Simulation summary

crystal	space group	case	theory	electron affinity χ [eV]
Na₂S (disodium sulfide)	Fm3̄m	(110) facet, d_slab = 15.8 Å	DFT (LDA)	2.61
brucite MgH₂O₂	-	atomically thin sheet, thickness of 2 layers	PBE+D3	0.40
ScInGa2O6	P-3m1	(10-10) surface, 11.5 Å film	DFT-PBE	4.57
emplectite CuBiS₂(010)	-	d_slab = 9.7 Å	DFT-PBEsol	4.30